Simulation summary

Q: What does HSE06 hybrid DFT give for Ba1 Pt4 Zn1 in F-43m, no. 216 (remark: without LO-TO splitting)?
A: The ω_max(Γ) is 208 cm-1.